{"compound": "C49 ZrSi2(010)/monoclinic Lu2WO6(101)", "method": "r2SCAN+rVV10 with HSE06 band edges", "remark": "this method failed a lab check: a barrier's change between two metals on one substrate", "electron barrier [eV]": 0.37, "hole barrier [eV]": 4.37}